Computed values

W6Ag (R-3), (10-10) surface, 10.3 Å film; r2SCAN+SOC; E_vac − E_F: 4.74 eV
cubic ordered Mg0.25Cd0.75Te (P-43m, no. 215), Au atom occupying a Cd lattice site, 1 of 12 replaced; hybrid DFT (HSE06); theoretical maximum bandgap in the neighbourhood of the Fermi energy: 1.508 eV; theoretical E_gap (HOMO-LUMO): 0.000 eV
tetragonal Rb2TeCl4I2 (I4/m, no. 87); DFT-PBEsol; average volume per atom: 34.5 Å3/atom
orthorhombic BaVO2H (Pmmm, no. 47); DFT-PBEsol; DOS within ~0.4 eV of E_F: 0.440 states/eV per atom; spin polarization near the Fermi level: 50.12 %; highest spin magnetic moment among all atomic sites: 1.405 μ_B